Computed values

Al4CuNiIr2 (space group Cmmm, No. 65) was studied in vdW-DF2, where its formation energy equals -0.67 eV per atom.
Within BEEF-vdW, VS2 (space group P6_3mc, No. 186) (remark: doubtful: it relaxed to a cell whose proportions differ from the given one's by over 8%) is found to have a formation energy of -0.89 eV per atom.
Within LDA, MgGa2GeN4 (space group I-42m) is found to have a formation energy of -0.83 eV per atom.
Within HSE06, GeNi3Si2 (space group P4mm, No. 99) is found to have a formation energy of -0.19 eV per atom.
Within AM05, NiSrH6 (space group R-3m, No. 166) is found to have a formation energy of -0.23 eV per atom.
Ag2SrSe2 (space group I4/mmm, No. 139) was studied in N12, where its formation energy equals -0.70 eV per atom.
Within PBEsol, Fe2RuOsSr2Si4 (space group C222, No. 21) (remark: not the ground state) is found to have a formation energy of -0.49 eV per atom.
SnAuNi3Ag (space group R3m, No. 160) was studied in PBEsol, where its formation energy equals 0.06 eV per atom.
Within WC, Al5InP6 (space group C222, No. 21) (remark: doubtful: it includes the strain energy of another functional's geometry) is found to have a formation energy of -0.53 eV per atom.
SnOsNbLi (space group F-43m, No. 216) was studied in SCAN, where its formation energy equals -0.45 eV per atom.
SrLi4Sb2 (space group R-3m, No. 166) was studied in PET-MAD-S 1.6 (machine-learned potential), where its formation energy equals -0.92 eV per atom.
La3CuN (space group P4/mmm) was studied in r2SCAN, where its formation energy equals -0.66 eV per atom.
Pb2HgSn3Se6 (space group C2/m) was studied in PBEsol, where its formation energy equals -0.41 eV per atom.
Within PBEsol, ZrAuZnSn (space group Pmmm) is found to have a formation energy of -0.46 eV per atom.
Within SevenNet-l3i5 (machine-learned potential), AuCuAl2Se4 (space group I-4) is found to have a formation energy of -0.54 eV per atom.
Within PET-MAD-S 1.6 (machine-learned potential), B3N2P (space group C222, No. 21) is found to have a formation energy of -0.52 eV per atom.
Within HSE06, SnPtTa6 (space group Pm-3, No. 200) (remark: doubtful: it includes the strain energy of another functional's geometry) is found to have a formation energy of -0.26 eV per atom.
AlIn3As3Sb (space group Pmm2, No. 25) was studied in HSE06, where its formation energy equals -0.36 eV per atom.
cubic Laves phase Rh2Ca was studied in vdW-DF-cx (remark: doubtful: it includes the strain energy of another functional's geometry), where its formation energy equals -0.43 eV per atom.
Within SevenNet-l3i5 (machine-learned potential), LaPdGa (space group C2/m) is found to have a formation energy of -0.82 eV per atom.
Sr2GeS4 (space group P21/m) was studied in r2SCAN, where its formation energy equals -1.66 eV per atom.
PdPtAgTa (space group I-4m2, No. 119) was studied in r2SCAN, where its formation energy equals -0.25 eV per atom.
Within PBEsol, InZrHfN (space group P-3m1, No. 164) is found to have a formation energy of -1.18 eV per atom.
Zn4SSeTe2 (space group Cm, No. 8) was studied in PBEsol, where its formation energy equals -0.52 eV per atom.
Na3SbSe4 (space group I-42m, No. 121) was studied in HSE06, where its formation energy equals -0.79 eV per atom.
Within MACE-MPA-0 (machine-learned potential), WZr2N3 (space group Immm, No. 71) is found to have a formation energy of -1.19 eV per atom.
Within vdW-DF-C09, SnLiAs (space group P3m1, No. 156) is found to have a formation energy of -0.33 eV per atom.
Within PET-OMat-S (machine-learned potential), Zn5SSe3Te (space group Imm2, No. 44) is found to have a formation energy of -0.66 eV per atom.
Within PBEsol, AlAuPd2 (space group P4/mmm, No. 123) is found to have a formation energy of -0.63 eV per atom.
Within SCAN+rVV10, InBa2O3Cl (space group P4/nmm, No. 129) is found to have a formation energy of -2.68 eV per atom.
Within PET-OMat-S (machine-learned potential), MoHfSi (space group Ima2, No. 46) is found to have a formation energy of -0.51 eV per atom.
Within LAK, Al2In2NSb3 (space group P3m1, No. 156) (remark: doubtful: it includes the strain energy of another functional's geometry) is found to have a formation energy of 0.01 eV per atom.